First-principles data

ordered Mg0.5Zn0.5GaAlTeSe3 (space group Cmm2) / r2SCAN+rVV10 / theoretical density: 4.65 g/cm3 / energy above the convex hull of competing phases: 36 meV atom⁻¹ / cohesive energy per atom: 3.58 eV per atom
Ho3Pt (space group Pnma) / DFT-r2SCAN / theoretical density: 10.70 g/cm3 / D(EF): 0.91 per eV per atom
Mg13ZnGe14Sb27P (space group P1) / HSEsol / theoretical density: 4.67 g/cm3 / energy above the convex hull of competing phases: 97 meV atom⁻¹
YPa3N4 (space group P4/nmm) / DFT-r2SCAN / theoretical density: 11.60 g/cm3 / energy above the convex hull of competing phases: 9 meV atom⁻¹ / cohesive energy per atom: 7.13 eV per atom / D(EF): 0.49 per eV per atom
BaSbF7 (space group P-1) / DFT-r2SCAN / theoretical density: 4.88 g/cm3 / energy above the convex hull of competing phases: -28 meV atom⁻¹ / cohesive energy per atom: 4.33 eV per atom
CsDyCdS3 (space group Cmcm) / r2SCAN+rVV10 / theoretical density: 4.97 g/cm3 / energy above the convex hull of competing phases: 14 meV atom⁻¹
FeN (space group F-43m) / DFT-r2SCAN / theoretical density: 5.31 g/cm3 / energy above the convex hull of competing phases: -114 meV atom⁻¹ / cohesive energy per atom: 4.88 eV per atom
Hf2BBi2 (space group P-3m1) / revTPSS / theoretical density: 11.49 g/cm3 / D(EF): 0.29 per eV per atom
V2OsB2 (space group Pmmn) / DFT-r2SCAN / theoretical density: 10.42 g/cm3 / energy above the convex hull of competing phases: 65 meV atom⁻¹ / cohesive energy per atom: 6.60 eV per atom / D(EF): 0.35 per eV per atom
Rb3Zr2I7 (space group P-1) / r2SCAN+rVV10 / theoretical density: 4.62 g/cm3 / energy above the convex hull of competing phases: 27 meV atom⁻¹ / cohesive energy per atom: 3.40 eV per atom
Sr2TaVO6 (space group I4/mmm) / r2SCAN+U / theoretical density: 6.68 g/cm3
HfPo2 (space group P63mc) / r2SCAN+D4 / theoretical density: 9.66 g/cm3 / energy above the convex hull of competing phases: -130 meV atom⁻¹ / D(EF): 0.29 per eV per atom